First-principles data

CuAl2-type Ta2Ni (I4/mcm, #140), substitutional lithium impurity at the nickel site (Li_Ni), 25% Li-doped by PBEsol → electronic density of states near the Fermi level (within about 0.4 eV) 0.979 states/eV per atom
orthorhombic CuNiIrS4 (Imma, #74), substitutional cobalt impurity at the nickel site (Co_Ni), 1 of 4 replaced by r2SCAN → electronic density of states near the Fermi level (within about 0.4 eV) 0.471 states/eV per atom
rock salt TaC (Fm-3m, #225) by LDA → electronic density of states near the Fermi level (within about 0.4 eV) 0.313 states/eV per atom
triclinic Ge2SbTe4 (P-1, #2), substitutional selenium impurity at the tellurium site (Se_Te) (5-fold site), 1 of 20 replaced by HSE06 → electronic density of states near the Fermi level (within about 0.4 eV) 0.319 states/eV per atom
monoclinic Ca4LaY3Te7S (C2/m, #12), middle pair by r2SCAN → electronic density of states near the Fermi level (within about 0.4 eV) 0.436 states/eV per atom, pair association energy (negative favors association) 0.223 eV
monoclinic ScHf2TaC4 (P2/m, #10), neutral scandium antisite on the tantalum site (Sc_Ta), calculated in a cell of 32 atoms by r2SCAN+rVV10 → electronic density of states near the Fermi level (within about 0.4 eV) 0.208 states/eV per atom
SrMgPdSi2 (I-4m2) by r2SCAN+rVV10 → electronic density of states near the Fermi level (within about 0.4 eV) 0.324 states/eV per atom
rhombohedral SrNiSi2 (R3m, #160), neutral interstitial silicon (Si_i), calculated in a cell of 32 atoms by HSE06 → electronic density of states near the Fermi level (within about 0.4 eV) 0.267 states/eV per atom
hexagonal Mg9Si5 (P63/m, #176), substitutional lithium impurity at the silicon site (Li_Si) (site 2 of 3), 1 of 10 replaced by PBEsol → electronic density of states near the Fermi level (within about 0.4 eV) 0.251 states/eV per atom
tetragonal BaRh2Ge2 (I4/mmm, #139) by HSE06 → electronic density of states near the Fermi level (within about 0.4 eV) 0.226 states/eV per atom
trigonal Nb6SnS8 (P-3, #147), neutral vacant sulfur site (Vac_S) (6-fold site), calculated in a cell of 30 atoms by HISS (remark: doubtful) → electronic density of states near the Fermi level (within about 0.4 eV) 0.163 states/eV per atom
hexagonal Y2PtSi3 (P6/mmm, #191) by AM05 → electronic density of states near the Fermi level (within about 0.4 eV) 0.343 states/eV per atom
monoclinic Fe3Pt2Ni5 (P2/m, #10) by TASK → electronic density of states near the Fermi level (within about 0.4 eV) 0.740 states/eV per atom, spin polarization P close to the Fermi level -60.59 %, largest local magnetic moment (spin contribution) 3.199 μ_B
monoclinic Pt2NiCu3 (C2/m, #12) by PBEsol → electronic density of states near the Fermi level (within about 0.4 eV) 0.711 states/eV per atom
HfTi2N (Cmmm), Pb substituting for Ti, 1 in 18 by HSEsol → electronic density of states near the Fermi level (within about 0.4 eV) 0.374 states/eV per atom
monoclinic CoCu7 (P2/m, #10), substitutional nickel impurity at the copper site (Ni_Cu) (site 4 of 5), 1 of 28 replaced by r2SCAN → electronic density of states near the Fermi level (within about 0.4 eV) 0.426 states/eV per atom, spin polarization P close to the Fermi level -32.25 %, total magnetization of the cell 7.509 μ_B, largest local magnetic moment (spin contribution) 1.881 μ_B
tetragonal LaZnRhGe2 (I-4m2, #119) by PBEsol → electronic density of states near the Fermi level (within about 0.4 eV) 0.535 states/eV per atom
ZrVMoGa4 (I-4m2) by vdW-DF-cx → electronic density of states near the Fermi level (within about 0.4 eV) 0.530 states/eV per atom
cubic Hf4BN3 (Pm-3m, #221), neutral vacant nitrogen site (Vac_N), calculated in a cell of 32 atoms by r2SCAN+SOC → electronic density of states near the Fermi level (within about 0.4 eV) 0.258 states/eV per atom
trigonal LaY2Ga6 (P-31m, #162), substitutional tin impurity at the gallium site (Sn_Ga), 1 of 18 replaced by LDA → electronic density of states near the Fermi level (within about 0.4 eV) 0.420 states/eV per atom
1T-NbS2, substitutional platinum impurity at the niobium site (Pt_Nb), 1 of 9 replaced by MN12-L → electronic density of states near the Fermi level (within about 0.4 eV) 0.469 states/eV per atom
monoclinic SrAg4In8 (C2/m, #12) by r2SCAN → electronic density of states near the Fermi level (within about 0.4 eV) 0.311 states/eV per atom
tetragonal Ti2TaCo3 (P4/mmm, #123) by HSEsol → electronic density of states near the Fermi level (within about 0.4 eV) 0.639 states/eV per atom
tetragonal Zr6Pb2O (P4/mnc, #128), neutral vacant zirconium site (Vac_Zr) (site 1 of 2), calculated in a cell of 36 atoms by PBEsol → electronic density of states near the Fermi level (within about 0.4 eV) 0.805 states/eV per atom
monoclinic WB (C2/c, #15), substitutional indium impurity at the tungsten site (In_W), 1 of 14 replaced by rev-vdW-DF2 → electronic density of states near the Fermi level (within about 0.4 eV) 0.383 states/eV per atom
tetragonal Pd8TaIn7 (I4mm, #107), dopants on nearby sites by HSE06 → electronic density of states near the Fermi level (within about 0.4 eV) 0.342 states/eV per atom
WC-type NbN, substitutional cobalt impurity at the niobium site (Co_Nb), 1 of 18 replaced by HSE06 → electronic density of states near the Fermi level (within about 0.4 eV) 0.059 states/eV per atom
La3Pt9ZnB2 (P-3m1), C substituting for B, 1 in 4 by OFR2 → electronic density of states near the Fermi level (within about 0.4 eV) 0.260 states/eV per atom
orthorhombic GeCSi6 (Cmm2, #35) by PBEsol → electronic density of states near the Fermi level (within about 0.4 eV) 0.098 states/eV per atom
tetragonal Y2Pt3AlSi4 (P-4m2, #115), neutral nitrogen interstitial (N_i), calculated in a cell of 30 atoms by optB88-vdW → electronic density of states near the Fermi level (within about 0.4 eV) 0.318 states/eV per atom
hexagonal Ni6HfGe4 (P-6m2, #187), neutral vacant nickel site (Vac_Ni) (11-fold site), calculated in a cell of 33 atoms by mBEEF → electronic density of states near the Fermi level (within about 0.4 eV) 0.501 states/eV per atom
monoclinic TiNb5 (C2/m, #12), substitutional zirconium impurity at the titanium site (Zr_Ti), 1 of 4 replaced by r2SCAN+SOC → electronic density of states near the Fermi level (within about 0.4 eV) 1.397 states/eV per atom